Calculated properties

According to PET-OMAD-S+D3(BJ) (machine-learned potential), a sheet of In5Ga3Te2Se6 [Cm] (1 layer) has a formation energy of -0.29 eV per atom.

According to PET-OMAD-S (machine-learned potential), Cd1 S3 Zn2 [R3m] has a formation energy of -0.74 eV per atom.

According to PET-MAD-S 1.6 (machine-learned potential), Cs5 F2 H4 K1 [C2/m] has a formation energy of -1.11 eV per atom.

According to SevenNet-0 (machine-learned potential), O8 Si1 Ti1 Zr2 [Pm] has a formation energy of -2.93 eV per atom.

According to r²SCAN+D3(BJ), Hf1 Te1 [P4/nmm] has a formation energy of -0.81 eV per atom.

According to optPBE-vdW, Ir1 Ni1 Y2 [P21/m] (remark: doubtful: it includes the strain energy of another functional's geometry) has a formation energy of -0.73 eV per atom.

At the SCAN+rVV10 level, YSc3In4N8 [R3m] (remark: doubtful: it includes the strain energy of another functional's geometry) shows a formation energy of -1.08 eV per atom.

According to SevenNet-l3i5 (machine-learned potential), In3AlGaP5 [Pm] has a formation energy of -0.32 eV per atom.

At the MS-B86bl level, Li3 Pr1 Sb2 [P-3m1] (remark: doubtful: it includes the strain energy of another functional's geometry) shows a formation energy of -0.89 eV per atom.

At the AM05 level, Zr6RuSe2 [P-62m] shows a formation energy of -0.76 eV per atom.

At the r²SCAN+rVV10 level, Co3 Ni1 Pd1 [Cmcm] (remark: doubtful: it includes the strain energy of another functional's geometry) shows a formation energy of 0.04 eV per atom.

According to PET-OMat-S (machine-learned potential), Ga1 Mg3 [Pm-3m] has a formation energy of -0.07 eV per atom.

At the PET-OMat-S (machine-learned potential) level, Fe1 Mn1 Ni8 Pt2 [C2/m] shows a formation energy of -0.12 eV per atom.

According to r²SCAN+D3(BJ), Ga4Te2SeS [Pm] has a formation energy of -0.55 eV per atom.

At the PBEsol level, Ca2 Pb4 S1 Se3 Te2 [Pmmm] shows a formation energy of -0.92 eV per atom.

According to r²SCAN+D3(BJ), Nb1 Pt1 Se1 Sn2 Te7 [Pm] has a formation energy of -0.27 eV per atom.

At the HSE06 level, Au1 Cu2 [I4/mmm] (remark: doubtful: it includes the strain energy of another functional's geometry) shows a formation energy of -0.04 eV per atom.

At the PBEsol level, Ba4 Cd3 O4 S4 Zn1 [Cm] shows a formation energy of -1.73 eV per atom.

At the PET-MAD-S 1.6 (machine-learned potential) level, Cd1 Se1 [P42/mnm] shows a formation energy of -0.72 eV per atom. Measurements on Cd1 Se1 (α, P63mc) find a formation enthalpy of -147.7 kJ/mol (298.15 K, second-law evaluation, Knudsen effusion vapour pressure).

At the r²SCAN+SOC level, Be2SnSiAs4 [I-4] (remark: doubtful: it includes the strain energy of another functional's geometry) shows a formation energy of -0.27 eV per atom.

At the TM level, Pt2 S2 Se4 Sn1 [C2/m] (remark: doubtful: it includes the strain energy of another functional's geometry) shows a formation energy of -0.44 eV per atom.

At the r²SCAN+rVV10 level, As1 Bi2 O10 P1 Pb2 [P1] shows a formation energy of -1.72 eV per atom.

According to HSE06, Br2 Yb1 [Pbcn] has a formation energy of -2.21 eV per atom.

At the PBEsol level, Cu1 In4 Li1 P2 S4 [Pmn21] shows a formation energy of -0.54 eV per atom.